First-principles data

At the r2SCAN level, S at the P position (3-fold site) in Ni$_{12}$P$_7$Y$_2$ (space group #174) (1 out of 14) shows a near-Fermi-level density of states (DOS, window half-width ≈ 0.4 eV) of 0.538 states/eV per atom.
According to r²SCAN+D3(BJ), Ti at the Sn position in NiAs-type CuSn (space group #194) (1 out of 16) has a near-Fermi-level density of states (DOS, window half-width ≈ 0.4 eV) of 0.369 states/eV per atom, a spin polarization around the Fermi energy of 9.51 %, a M$_{tot}$ per cell of 1.578 μB and a largest local magnetic moment (spin contribution) of 1.093 μB.
At the PBEsol level, GaIrO$_6$Sr$_2$ (space group #12) shows a near-Fermi-level density of states (DOS, window half-width ≈ 0.4 eV) of 0.474 states/eV per atom, a spin polarization around the Fermi energy of -23.95 % and a largest local magnetic moment (spin contribution) of 0.718 μB.
According to PBEsol, Ta at the Ca position in BCaIr (space group #12) (1 out of 12) has a near-Fermi-level density of states (DOS, window half-width ≈ 0.4 eV) of 0.336 states/eV per atom.
At the r2SCAN level, P at the N position in N$_2$Sc$_3$ (space group #164) (1 out of 14) shows a near-Fermi-level density of states (DOS, window half-width ≈ 0.4 eV) of 0.375 states/eV per atom.
At the PBEsol level, Pb at the Ta position in A15 SnTa$_3$ (1 out of 24) shows a near-Fermi-level density of states (DOS, window half-width ≈ 0.4 eV) of 0.764 states/eV per atom.
At the r²SCAN+SOC level, a neutral Y vacancy defect (next to 6 S) in S$_2$SeY$_3$ (space group #164) (24-site supercell) shows a near-Fermi-level density of states (DOS, window half-width ≈ 0.4 eV) of 0.399 states/eV per atom.
According to OFR2, a neutral O interstitial in 1T-PtSe2 (space group P-3m1) (27-atom cell) has a near-Fermi-level density of states (DOS, window half-width ≈ 0.4 eV) of 0.203 states/eV per atom.
According to r2SCAN, a neutral Al vacancy defect (next to 8 Co) in Al$_4$Co$_3$Ni (space group #123) (32-site supercell) (remark: doubtful) has a near-Fermi-level density of states (DOS, window half-width ≈ 0.4 eV) of 0.410 states/eV per atom, a M$_{tot}$ per cell of 1.098 μB and a largest local magnetic moment (spin contribution) of 0.436 μB.
According to HSE06, a neutral Ag vacancy defect (site 5 of 7) in Ag$_{13}$In$_3$ (space group #38) (32-site supercell) has a near-Fermi-level density of states (DOS, window half-width ≈ 0.4 eV) of 0.236 states/eV per atom.
According to HISS, W2B (space group I4/mcm) has a near-Fermi-level density of states (DOS, window half-width ≈ 0.4 eV) of 0.379 states/eV per atom.
According to r2SCAN, Fe$_3$MnSe$_4$ (space group #111) (remark: doubtful: the average over energy may be far from the value at the Fermi level itself, and can even change the other way) has a near-Fermi-level density of states (DOS, window half-width ≈ 0.4 eV) of 0.495 states/eV per atom and a spin polarization around the Fermi energy of 11.30 %.
At the WC level, GeNi$_3$Pd$_3$Si$_2$ (space group #157) shows a near-Fermi-level density of states (DOS, window half-width ≈ 0.4 eV) of 0.281 states/eV per atom.
At the PBEsol level, Si at the As position in As$_2$BaPt$_2$ (space group #139) (1 out of 10) shows a near-Fermi-level density of states (DOS, window half-width ≈ 0.4 eV) of 0.474 states/eV per atom.
At the MVS level, B$_2$Cr$_3$ (space group #127) shows a near-Fermi-level density of states (DOS, window half-width ≈ 0.4 eV) of 0.817 states/eV per atom.
At the r²SCAN+D3(BJ)-ATM level, Al$_2$CuO$_4$ spinel shows a near-Fermi-level density of states (DOS, window half-width ≈ 0.4 eV) of 0.424 states/eV per atom, a spin polarization around the Fermi energy of -97.09 % and a largest local magnetic moment (spin contribution) of 0.673 μB.
At the HSE12s level, Nb at the W position (next to 1 Ge and 9 Si) in ordered W$_{0.75}$Mo$_{0.25}$Ge$_{0.25}$Si$_{1.75}$ (space group #44) (1 out of 9) shows a near-Fermi-level density of states (DOS, window half-width ≈ 0.4 eV) of 0.142 states/eV per atom.
At the PBEsol level, orthorhombic CV$_2$ shows a near-Fermi-level density of states (DOS, window half-width ≈ 0.4 eV) of 0.658 states/eV per atom.
According to HSE06, Ti2Mo2S5Te3 (space group P3m1) has a near-Fermi-level density of states (DOS, window half-width ≈ 0.4 eV) of 0.197 states/eV per atom.
At the PBEsol level, a neutral O vacancy in Ti5Si3O (space group P63/mcm) (36-atom cell) shows a near-Fermi-level density of states (DOS, window half-width ≈ 0.4 eV) of 0.572 states/eV per atom.
According to revTPSS, Cu3NiTe3Se (space group R3m) has a near-Fermi-level density of states (DOS, window half-width ≈ 0.4 eV) of 0.723 states/eV per atom.
At the MVS level, Nb3Ni2 (space group I4/mmm) shows a near-Fermi-level density of states (DOS, window half-width ≈ 0.4 eV) of 0.913 states/eV per atom.
At the rSCAN level, AuIn$_3$ (space group #225) shows a near-Fermi-level density of states (DOS, window half-width ≈ 0.4 eV) of 0.406 states/eV per atom.
According to PBEsol, LiNbO3-type LiO$_3$Re has a near-Fermi-level density of states (DOS, window half-width ≈ 0.4 eV) of 0.454 states/eV per atom.